[DFT-r2SCAN] CuNi2Co (P4/mmm) (remark: doubtful: the cell and its end members may not have kept one structure): energy of mixing ΔE_mix (reference states: Ni3Co and Cu3Co, both in space group Pm-3m) = 8.099 meV per atom